Simulation summary

- lone W adatom on the Pt-alloyed Mo(110) surface, with Pt in 25% of top-layer sites: r2SCAN+rVV10 (remark: this method missed its lab check on metal adatoms; the added element's arrangement is assumed) adatom binding energy relative to the free atom (negative = bound) -6.676 eV
- wurtzite aluminium nitride, Hf-C pair (HfAl–CN), charge 0, atom: C with 3 Al at 1.92 Å and 1 Hf at 2.03 Å, part of the defect: PBEsol ΔSCF on r2SCAN geometries (remark: such values missed their lab check) C 1s core-level shift with respect to C_N in the -1 charge state 0.95 eV
- gaseous Hf(NMe2)3(OSiH3), name: tris(dimethylamido)(siloxo)hafnium: binary-encounter-Bethe (BEB) theory on G0W0 levels//ωB97X-D3(BJ) (remark: not checked against measurements) peak electron-impact total ionization cross section (TICS) 36.9 Å², incident electron energy at maximum ionization cross section 73 eV
- indium zinc oxide (amorphous, 1 In per 2 Zn), Zn atom (bonded to 4 O; 3.56 Å from the defect) at an O vacancy (charge +2; the missing O was bonded to 1 In and 3 Zn; nearest metals Zn at 1.9 Å, Zn at 2.3 Å, In at 2.3 Å, Zn at 2.6 Å and Zn at 2.9 Å): HSE06 on r2SCAN geometries (remark: such values missed their lab check; a learned potential made the glass) ⁶⁷Zn NMR quadrupolar coupling parameter C_Q 20.0 MHz
- magnesium monoxide in Fm3̄m, Li-B pair (LiMg–BMg), charge -1, spin 1/2, about Cs symmetry, nucleus: Mg with 6 O at 2.04 to 2.14 Å and 1 B at 2.51 Å, 2.51 Å from the atom with the most spin, mean of 2 alike: HSE (remark: the isotropic part lacks core polarization) ²⁵Mg Fermi contact term a_iso -3.81 MHz, b(²⁵Mg) = (A∥ − a)/2 -0.14 MHz
- θ-TaN in P-6m2, Ag migration by the vacancy mechanism, path: the lowest for long-range travel within one plane, on Ta's site, paired with a vacancy of Ta: r²SCAN (remark: not checked against measurements) migration energy 3.10 eV, migration volume (positive if pressure raises the barrier) 0.8 Å3, biaxial strain sensitivity of the activation energy for migration, (001) plane, tension positive -62 meV/%, minimum strain derivative of the migration barrier over orientations, uniaxial stress along [100] (tensile strain positive) -75 meV/%, max. dE_m/dε over orientations (uniaxial stress ∥ [100], tensile ε > 0) 70 meV/%
- monoclinic HfO2 in P21/c, Ba on Hf's site next to Ta on Hf's site, charge -2, spin 1/2, about C1 symmetry, nucleus: O with 3 Hf at 2.02 to 2.40 Å, 1 O at 2.32 Å and 1 Ta at 2.35 Å, 2.35 Å from the atom with the most spin: HSE ¹⁷O Fermi contact term -0.34 MHz, ¹⁷O anisotropic HFCC A_aniso (A∥ = A_iso + 2A_aniso) -2.97 MHz, ¹⁷O quadrupole coupling constant 1.77 MHz, asymmetry of the EFG tensor 0.78, net spin within the atom's Voronoi cell 0.032 electrons, p-orbital spin population in the atom's PAW sphere 0.003 electrons
- gallium zinc oxide (amorphous, 2 Ga per 1 Zn), Ga atom (with a share of the trapped electrons; neighbours O at 1.88 and 2.14 Å; H at 1.61 Å; nearest metal Zn at 2.46 Å; 1.19 Å from the defect) at an O vacancy with one H 2.2 Å away (charge -1; as H on metal; the missing O was bonded to 2 Ga and 1 Zn; the metals nearest to the vacant site are Ga at 1.2 Å, Zn at 1.9 Å, Ga at 2.4 Å, Ga at 2.7 Å and Zn at 3.1 Å): HSE06 ΔSCF on r2SCAN geometries (remark: not checked against measurements; a learned potential made the glass; metals trap two of the electrons; without the cell's charged background, about 0.2 eV higher per unit of positive charge) ΔE_B(Ga 2p) with respect to the pristine-film Ga average -0.63 eV
- α-gallium mononitride, N-Sc pair (Nᵢ–Sc_Ga), charge -1, C1 symmetry, local vibrational mode: the highest of 5, an asymmetric N-N-Ga stretch: r²SCAN (remark: the structure may be metastable in r2SCAN) change in harmonic vibrational frequency on ¹⁵N labelling of the ¹⁴N atom of the defect -24.0 1/cm, harmonic isotopic shift on substituting ¹⁵N for ¹⁴N at a site 1.45 Å from the defect's N -11.1 1/cm
- CH₃CH₂CH₂CH₂* scission to CH₃CH₂CH₂CH* + H* on Si-terminated ZrSi₂ (021) (axis convention c < a < b): r2SCAN+rVV10//rev-vdW-DF2 (remark: not checked against measurements) energy change of the surface reaction, each species adsorbed on its own 0.34 eV
- hydrogen-terminated germanium (111) with one Ge-H bond per top-layer atom, etch step Br2(g) → Br (on a further Ge) + Br (on the site's own Ge), with the surface's Ge-Ge and Ge-Ge (the named bond) parted, and Ge-H formed (the first reaction of Br2 near the Ge-Ge back bond of (*Ge)3GeH), cell area 1.25 nm²: r2SCAN+rVV10 (remark: its k-points omit Γ, so the gap may be too wide) position of the slab's highest filled level prior to reaction, with the vacuum level set to zero -4.69 eV, slab LUMO energy vs. vacuum before the reaction step -3.21 eV
- TiO₂/SnO₂ superlattice (rutile phase, (101) stacking), 1 cation layers alternating with 3, unstressed Pc phase, parent rutile axes: LDA (remark: the same calculation in r2SCAN+rVV10 missed its lab check; undoped rutile TiO2 comes out much too soft) polar soft-mode frequency ω_SM along a 218 1/cm, ω_soft (E ∥ b) 92 1/cm, frequency of the soft mode polarized along c 397 1/cm, proportion of the ionic dielectric response along a arising from the soft phonon 0.35, b-axis soft-mode contribution normalized to the b-axis ionic dielectric constant 0.41, relative contribution of the soft mode to the lattice dielectric constant along c 0.16
- indium gallium oxide (amorphous, 2 In per 1 Ga), Ga atom (neighbours O at 1.86, 1.88, 1.91, 1.96 and 2.04 Å; nearest metal In at 2.99 Å; 1.99 Å from the defect) at an O vacancy (charge +2; the missing O was bonded to 2 In and 1 Ga; nearest metals Ga at 2.0 Å, In at 2.0 Å, In at 2.5 Å, In at 3.4 Å and In at 3.4 Å): HSE06 on r2SCAN geometries (remark: such values missed their lab check; a learned potential made the glass) ⁷¹Ga QCC (C_Q) -16.9 MHz, asymmetry η_Q of the quadrupole coupling tensor 0.55
- reaction Mo(Cp)* → Mo* + (Cp)* on Si-terminated Mo5Si3(110): harmonic transition-state theory on rev-vdW-DF2 (remark: this method missed its lab check on barriers; the saddle has no imaginary mode on a rigid slab; a much lower path may exist) base-10 logarithm of the forward reaction rate constant in s⁻¹ at 200 °C -20.3, base-10 logarithm of the forward reaction rate constant in s⁻¹ at 300 °C -14.7, base-10 logarithm of the forward reaction rate constant in s⁻¹ at 400 °C -10.7, log10 of the reverse rate coefficient in s⁻¹ per surface site at 300 °C, for unit coverages of the reacting species 8.2
- bare Ru(10-10), recoil ejection of Ru from the surface, kick 50° from the outward normal at a random open azimuth to the Ru atom, which has 8 Ru-Ru bonds to the surface and is outermost, 0.92 nm² cell at 0 K, one trajectory after a recoil of 17.2 eV: r2SCAN molecular dynamics vertical rise Δz of Ru at 132.71 fs 3.52 angstrom, vertical rise Δz of Ru at 177.47 fs 4.02 angstrom, vertical rise Δz of Ru at 234.12 fs 4.50 angstrom
- hydrogen interstitial (H_i) in amorphous In-Ge oxide with In:Ge = 5:1: DD-PBE0 (remark: a learned potential made the glass; not checked against measurements; leaves out levels buried in the valence band; some of its traps are shallow in r2SCAN, and may ionise in a larger cell) site-to-site standard deviation of the filled KS defect state, q = -1, hydroxyl plus two trapped electrons 0.30 eV